Computed values

Formula	Symmetry	System	Theory	Remark	Result
non-crystalline In-Zn oxide of metal composition In:Zn = 2:1	-	O atom (bonded to 2 In and 1 Zn at 2.01 to 2.10 Å), sample 8, generated by quenching, no defect introduced	HSE06 on r²SCAN geometries	such values missed their lab check; a learned potential made the glass	¹⁷O quadrupolar coupling constant C_Q 5.79 MHz
substitutional Al on the Si site near the interface of SiO₂ on the polar faces of Al₀.₂₅Ga₀.₇₅N	-	N-face (000-1) Al₀.₂₅Ga₀.₇₅N/a-SiO₂ interface 2, site 1.9 Å into the SiO₂, bonded to 1 N + 3 O	HSE	one site in one model; includes a wider rearrangement of the stack; involves a charge at which the stack's own anions bond to each other; this method missed its lab check	(+1/0) charge transition level above the VBM of Al₀.₂₅Ga₀.₇₅N 1.09 eV; E_C − E_t (+1/0, Al₀.₂₅Ga₀.₇₅N) 2.63 eV; (+1/0) charge transition level above the VBM of amorphous SiO₂ 1.94 eV; E_C − E_t (+1/0, a-SiO₂) 5.53 eV
antipolar orthorhombic (Pbca) HfO₂ co-doped with 6.25 cat.% Ca and 12.5 cat.% Nb	-	zero pressure, one Hf₂₆Nb₄Ca₂O₆₄ SQS	HSE06 on r²SCAN+rVV10 geometries	not checked against measurements	highest occupied state relative to that of the ferroelectric Pca2_1 phase (anion alignment) 0.32 eV; conduction band minimum relative to that of the polar Pca21 phase (aligned at the anions) -0.17 eV
Ta5N6	P63/mcm	Ni migration by the interstitial mechanism	PBEsol on r²SCAN geometries	not checked against measurements; may be a little too low, as the path may rely on the cell's periodic images	activation energy for migration within the (001) plane 3.52 eV; upper bound on the barrier to 3D long-range migration, E_m 7.38 eV; solution energy at the highest saddle point, relative to bulk Ni 5.78 eV